crystal, symmetry, functional, heat of formation [eV/atom]
rhombohedral RuW2N3, R32, r²SCAN, 0.05